Calculated properties

compound  space group  case  functional  remark  result
α-Al₂O₃  R3̄c, rhombohedral  iridium interstitial, charge -2, spin 1/2, about C1 symmetry, nucleus: Al with 4 O at 1.78 to 1.92 Å and 1 Ir at 2.21 Å, 2.21 Å from the atom with the most spin  r2SCAN on HSE06 geometries  a lower, rearranged state exists  quadrupole coupling constant CQ(²⁷Al) -18.6 MHz; local spin population from Voronoi analysis -0.003 electrons
wurtzite AlN  -  hafnium atom occupying an aluminum lattice site neighboring a magnesium atom occupying an aluminum lattice site, charge +1, spin 1/2, about Cs symmetry, nucleus: Al with 4 N at 1.87 to 1.91 Å, 1.91 Å from the atom with the most spin  HSE  -  quadrupole coupling constant CQ(²⁷Al) 5.63 MHz; EFG asymmetry parameter η 0.34; local spin population from Voronoi analysis -0.004 electrons; s-projected spin magnetization within the atom's PAW sphere -0.003 electrons; p-orbital spin population in the atom's PAW sphere -0.005 electrons; d-projected spin magnetization within the atom's PAW sphere 0.004 electrons